freestanding (001)-oriented tetragonal HfO2 (P42/nmc) thin film with a thickness of 6 cation layers, hkl in the 3.6 × 3.6 × 5.2 Å cell setting, NH-for-O substitution at 2 per 25 Å² on each face
functional: PBEsol on r2SCAN+rVV10 geometries
remark: not checked against measurements
energy of the crystal that it was cut from relative to the bulk monoclinic (P21/c) phase: 134.8 meV per cation

amorphous SiO2 surface with an OH density of 4.1 nm⁻², reaction O-H* + (O)2SiCl2* → (O)3SiCl* + HCl (later ligand exchange; following O-H* + SiCl4 → O-SiCl3* + HCl and then O-H* + O-SiCl3* → (O)2SiCl2* + HCl; the grafted Si is bonded to two O of the surface), surface supercell of 1.45 nm²
functional: RPBE//r2SCAN+rVV10
remark: not checked against measurements; may be largely strain; one patch of a glass that a learned potential made
reaction energy (to the separated products): 0.97 eV
reaction energy (to the adsorbed products, before desorption): 1.03 eV
desorption energy of the gaseous product: -0.06 eV

amorphous Al2O3 surface with an OH density of 7.2 nm⁻², inhibitor layer of methanethiol (bound by MeSH + OH* → CH3S* + H2O), supercell area of 1.11 nm²
functional: optB88-vdW//r2SCAN+rVV10
remark: r2SCAN+rVV10 missed its lab check on layers' densities and losses; one patch of a glass that a learned potential made; the full layer is unfavourable at 200 °C and 100 Pa; the slab has a lower form
reaction energy per added molecule (from 3.6 to 4.5 per nm²): 0.29 eV
reaction energy per added molecule (from 4.5 to 5.4 per nm²): 0.65 eV

the reaction Si2H6* → SiH3SiH2* + H* on Mo(110) precovered with 8.0 O per nm², 1.12 nm² cell
functional: rev-vdW-DF2
remark: not checked against measurements; the layer rearranges into a higher form than its reference, and a lower one may exist; an adsorbate has partly split; an adsorbed state may be short-lived; it may split as it lands
reaction energy (each species adsorbed separately): -0.29 eV

ZnTe (space group F-43m), P interstitial defect
functional: r2SCAN+rVV10 with HSE06 band edges
remark: a lower state may be missing
highest stable charge: 1 e
lowest stable charge: -1 e

amorphous phase of In-Ga-Zn-O with 5:1:6 cation stoichiometry, In atom (bonded to 5 O; 3.95 Å from the defect) at an O vacancy holding one H (charge +1; as H on metal; the missing O was bonded to 1 In, 1 Ga and 2 Zn; nearest metals Ga at 1.8 Å, Zn at 2.0 Å, In at 2.1 Å, Zn at 2.7 Å and Zn at 3.0 Å)
functional: LAK on r2SCAN geometries
remark: such values missed their lab check, which had only other elements; a learned potential made the glass
quadrupole coupling C_Q of ¹¹⁵In: 186 MHz

F on O's site in amorphous In-Ga-Zn oxide (In:Ga:Zn = 1:3:2), at an O site originally bonded to Ga at 1.85 Å, In at 2.06 Å, In at 2.12 Å, Zn at 2.47 Å, Fermi level at the conduction band minimum, against ½F2 and ½O2
functional: DD-PBE0
remark: a learned potential made the glass; not checked against measurements; one site in one model; the ion has left its site, so it's more like an interstitial near a neutral vacancy
formation energy (charge -1): 0.18 eV

gas-phase electron-impact dissociative ionization SnH2(OH2) + e⁻ → SnH2⁺ (weakly bound complex) + H2O + 2e⁻
functional: ωB97M-V//ωB97X-D3(BJ)
remark: not checked against measurements
thermochemical threshold energy at 0 K: 8.20 eV